Computed values

| Crystal | Symmetry | Case | Theory | Remark | Result |
|---|---|---|---|---|---|
| tetragonal (P42/nmc) Hf0.5Zr0.5O2 co-doped with 6.25 at.% Mg and 6.25 at.% W (cation basis) | - | 0 GPa, Hf14Zr14Mg2W2O64 quasirandom supercell, single configuration | LDA | not checked against measurements; the tetragonal cell is distorted, and is tetragonal only on average | smallest pseudocubic lattice constant 5.010 Å; intermediate pseudocubic lattice constant 5.019 Å; longest pseudocubic lattice constant 5.146 Å |
| H atom transfer from adsorbed AlH(CH3)2 to the Al-terminated Ni2Al3(10-11) surface, leaving Al(CH3)2* | - | - | harmonic transition-state theory on r²SCAN+rVV10//rev-vdW-DF2 | the same calculation in rev-vdW-DF2 missed its lab check on barriers | log₁₀ of the forward rate constant k_f (s⁻¹) at 200 °C 6.9; log₁₀ of the forward rate constant k_f (s⁻¹) at 300 °C 7.8; log₁₀ of the forward rate constant k_f (s⁻¹) at 400 °C 8.4; log₁₀(k_−1/s⁻¹), reverse step, per site with θ = 1 for each reacting adsorbate, T = 300 °C 7.3; log10 of the reactive sticking coefficient at 300 °C 0.0 |
| substitutional niobium on the hafnium site in a monoclinic HfO2(010) capacitor with two Mo(110) electrodes and 5.6 extra oxygen atoms per square nanometer | - | in m-HfO2, 10.5 Å from the outermost atomic plane of the electrode at interface 2, coordinated by 7 O, 9.4×10¹³ cm⁻² | HSE06 | one site in one model | defect charge state q at the Fermi level of the electrode 0.00 e; Bader charge transfer from defect to electrode, in electrons gained by the electrode 0.00; nearest-neighbor distance of the Nb atom, to O 2.000 Å; Bader charge of the Nb atom 2.56 e |
| non-crystalline In-Zn oxide of metal composition In:Zn = 1:2 | - | O atom (bonded to 2 In and 2 Zn; 2.90 Å from the defect) at an O vacancy holding two H (charge +2; as one H on metal and a hydroxyl; the missing O was bonded to 1 In and 3 Zn; nearest metals Zn at 1.9 Å, Zn at 2.0 Å, In at 2.2 Å, Zn at 2.2 Å and Zn at 2.8 Å) | HSE06 on r²SCAN geometries | such values missed their lab check; a learned potential made the glass; the sign means little, as η is near 1 | NQCC C_Q for ¹⁷O -2.76 MHz |
| parallel bilayer of CdI2-type CaCl2 sliding from AbC AbC to AbC BcA stacking | - | stacking listed bottom to top, anions in uppercase | r²SCAN+rVV10 | not checked against measurements | interlayer binding energy (in AbC BcA stacking) 9.99 meV/Å²; sliding barrier out of AbC BcA stacking 24.01 meV per unit cell; sliding barrier per area (out of AbC BcA stacking) 1.669 meV/Å²; E_b for sliding from AbC AbC stacking 10.36 meV per unit cell; peak interlayer shear stress (out of AbC BcA stacking) 331 MPa |
| Sc on Hf's site near the interface of monoclinic HfO2(001) on amorphous SiO2 | - | site 1.1 Å inside monoclinic HfO2, counted from interface 2, coordinated to 7 O | TASK | one site in one model; involves a charge at which the stack's own anions bond to each other; the same calculation in HSE06 missed its lab check | (+1/-1) charge transition level above the VBM of monoclinic HfO2 0.36 eV |
| diamond cubic elemental silicon | Fd-3m | complex formed by substitutional Sn and substitutional Te, charge +1, spin 1/2, about C3v symmetry, nucleus: Si with 3 Si at 2.33 to 2.34 Å and 1 Te at 2.63 Å, with the most spin, mean of 3 alike | DD-PBE0 on HSE06 geometries | probably depends on the cell's size | Voronoi spin population of the atom 0.089 electrons |
| reaction IrCp(CO)2* + O* → Ir(cyclo[CCHCHCHCH])(CO)2* + OH* on Ir(111) precovered with 5.0 O per nm² | - | slab area 1.61 × 10⁻¹⁴ cm² per cell | r²SCAN+rVV10//rev-vdW-DF2 | the same calculation in rev-vdW-DF2 missed its lab check on clean surfaces' barriers; an adsorbate's ring lies on the surface, and has nearly left its metal | E_TS − E_IS, with the reactants adsorbed separately as the initial state 1.25 eV |